First-principles data

crystal  space group  case  method  surface energy γ [J/m2]
C<sub>2</sub>H<sub>4</sub>LiO<sub>5</sub>P(0 0 1)  P2<sub>1</sub>/c  top layer H, then H (out of HO), O (out of HO), H, C, half a plane of O, P, half a plane of O, C, H (out of HO), O (out of HO), LiO and H  r2SCAN+rVV10  0.52
KAu(SO<sub>4</sub>)<sub>2</sub>(1 0 0)  C2/c  top layer O, then S, O and O  r2SCAN meta-GGA  0.25
Sr<sub>2</sub>GeN<sub>2</sub>(1 0 0)  Cmce  top layer Sr<sub>2</sub>GeN<sub>2</sub>, then Sr<sub>2</sub>GeN<sub>2</sub>  r2SCAN meta-GGA  0.49
ordered HgTe<sub>0.75</sub>Se<sub>0.25</sub>(1 1 0)  Pmn2<sub>1</sub>  top layer HgTe, then HgTe and HgTe  r2SCAN+rVV10  0.22